Computed values

According to r²SCAN, tetragonal SrZn11 [#141] has a 3d-projected electron count per Zn site in the occupied bands of 10 and an occupied Zn 3d band centre relative to E_F of -7.84 eV.

According to r²SCAN+rVV10, rhombohedral Br6NaTa [#148] has a 5d-projected electron count per Ta site in the occupied bands of 3.4, a 4p-projected electron count per Br site in the occupied bands of 5.3 and an occupied Br 4p band center relative to the valence band maximum of -1.61 eV.

According to r²SCAN+U, monoclinic Ge2MoO6 [#15] has a 4s-projected electron count per Ge site in the occupied bands of 0.5, an occupied Ge 4s band center relative to the valence band maximum of -8.96 eV, a 4p-projected electron count per Ge site in the occupied bands of 0.9, an occupied Ge 4p band center relative to the valence band maximum of -5.65 eV, a 4d-projected electron count per Mo site in the occupied bands of 3.7 and an occupied Mo 4d band center relative to the valence band maximum of -3.81 eV.

According to r²SCAN, orthorhombic Mg2S2SeZn [#36] has a 3d-projected electron count per Zn site in the occupied bands of 10, an occupied Zn 3d band center relative to the valence band maximum of -5.62 eV, a 4p-projected electron count per Se site in the occupied bands of 5.3, an occupied Se 4p band center relative to the valence band maximum of -1.43 eV, a 3p-projected electron count per S site in the occupied bands of 5.4 and an occupied S 3p band center relative to the valence band maximum of -1.89 eV.

According to r²SCAN, tetragonal PdPt12Sn3 [#123] has a 5p-projected electron count per Sn site in the occupied bands of 2.5 and an occupied Sn 5p band centre relative to E_F of -5.35 eV.

At the r²SCAN level, orthorhombic As2PdSr [#63] shows a 4d-projected electron count per Pd site in the occupied bands of 9.2, an occupied Pd 4d band centre relative to E_F of -3.62 eV, a 4s-projected electron count per As site in the occupied bands of 1.8, an occupied As 4s band centre relative to E_F of -11.04 eV, a 4p-projected electron count per As site in the occupied bands of 3.8 and an occupied As 4p band centre relative to E_F of -3.29 eV.

At the r²SCAN level, tetragonal InIr2Sc3 [#123] shows a 5p-projected electron count per In site in the occupied bands of 2.5 and an occupied In 5p band centre relative to E_F of -2.58 eV.

According to r²SCAN, hexagonal Co12Si7Y2 [#174] has a 4d-projected electron count per Y site in the occupied bands of 2.3, an occupied Y 4d band centre relative to E_F of -3.05 eV, a 3d-projected electron count per Co site in the occupied bands of 8.0, an occupied Co 3d band centre relative to E_F of -1.97 eV, a 3p-projected electron count per Si site in the occupied bands of 3.0 and an occupied Si 3p band centre relative to E_F of -4.01 eV.

According to r²SCAN, orthorhombic InS4Y6 [#63] has a 3p-projected electron count per S site in the occupied bands of 4.6 and an occupied S 3p band centre relative to E_F of -5.42 eV.

At the r²SCAN level, tetragonal O6RuTeZn [#102] shows a 3d-projected electron count per Zn site in the occupied bands of 9.9, an occupied Zn 3d band center relative to the valence band maximum of -4.91 eV, a 4d-projected electron count per Ru site in the occupied bands of 5.8, an occupied Ru 4d band center relative to the valence band maximum of -3.34 eV, a 5s-projected electron count per Te site in the occupied bands of 0.8 and an occupied Te 5s band center relative to the valence band maximum of -10.76 eV.

At the r²SCAN level, monoclinic cadmium disulfate [#14] shows a 4d-projected electron count per Cd site in the occupied bands of 10, an occupied Cd 4d band center relative to the valence band maximum of -5.65 eV, a 3p-projected electron count per S site in the occupied bands of 1.3, an occupied S 3p band center relative to the valence band maximum of -6.31 eV, a 2p-projected electron count per O site in the occupied bands of 4.9 and an occupied O 2p band center relative to the valence band maximum of -2.93 eV.

According to r²SCAN, tetragonal CuGe2LaMn [#119] has a 5d-projected electron count per La site in the occupied bands of 2.2, an occupied La 5d band centre relative to E_F of -2.73 eV, a 4f-projected electron count per La site in the occupied bands of 0.2, an occupied La 4f band centre relative to E_F of -1.89 eV, a 3d-projected electron count per Mn site in the occupied bands of 5.6 and an occupied Mn 3d band centre relative to E_F of -3.25 eV.

According to r²SCAN+rVV10, orthorhombic C5H4CuN3O [#62] has a 3d-projected electron count per Cu site in the occupied bands of 9.6, an occupied Cu 3d band center relative to the valence band maximum of -1.02 eV, a 2p-projected electron count per C site in the occupied bands of 2.3, an occupied C 2p band center relative to the valence band maximum of -6.54 eV, a 2p-projected electron count per O site in the occupied bands of 4.6 and an occupied O 2p band center relative to the valence band maximum of -5.73 eV.

According to r²SCAN, ZrPTe [Immm] has a 4d-projected electron count per Zr site in the occupied bands of 3.0, an occupied Zr 4d band centre relative to E_F of -2.68 eV, a 3p-projected electron count per P site in the occupied bands of 3.5, an occupied P 3p band centre relative to E_F of -3.20 eV, a 5s-projected electron count per Te site in the occupied bands of 1.8 and an occupied Te 5s band centre relative to E_F of -11.10 eV.

According to r²SCAN, tetragonal Ge2NbSb2Ti [#99] has a 3d-projected electron count per Ti site in the occupied bands of 3.1, an occupied Ti 3d band centre relative to E_F of -1.68 eV, a 4d-projected electron count per Nb site in the occupied bands of 4.5, an occupied Nb 4d band centre relative to E_F of -2.47 eV, a 4s-projected electron count per Ge site in the occupied bands of 1.3 and an occupied Ge 4s band centre relative to E_F of -8.89 eV.

At the r²SCAN level, orthorhombic LaNi2Y [#26] shows a 5d-projected electron count per La site in the occupied bands of 2.5, an occupied La 5d band centre relative to E_F of -2.03 eV, a 4f-projected electron count per La site in the occupied bands of 0.2, an occupied La 4f band centre relative to E_F of -1.50 eV, a 4d-projected electron count per Y site in the occupied bands of 2.0 and an occupied Y 4d band centre relative to E_F of -1.90 eV.